Calculated properties

formula & case & theory & remark & relative TS energy ΔE$_{TS}$ (w.r.t. the gas-phase reactant and guest-free glass) [eV] & activation barrier ΔE‡ referenced to the molecule's most stable precursor state at the bond [eV] \\
\hline
amorphous Si$_{40}$O$_{70}$ (SiOₓ, x = 1.75) & reaction Si-O + HBr → Si-Br + H-O of one molecule with one Si-O bond, avg. over 3 typical bond sites & r2SCAN on r2SCAN+rVV10 geometries & barely checked against measurements; the glass is a bond-switching model; probably about 0.2 eV too low, to judge by coupled cluster on molecules; at some sites the attacked bond doesn't fully break; at some sites a higher saddle may lie on the way & 1.91 & 1.41 \\